Q: What does hybrid DFT (HSE06) give for CdSn (space group Pm-3m) (on the lattice of InSn)?
A: The density of states within about 0.2 eV of the Fermi energy is 0.429 states/eV per atom and the ⟨v_F⟩ is 13.92 10⁵ m/s.